First-principles data

crystal  symmetry  method  energy difference ΔE with respect to the zincblende phase [meV/atom]
InP  P4_2/mnm, tetragonal  GFN1-xTB (tight binding)  86.32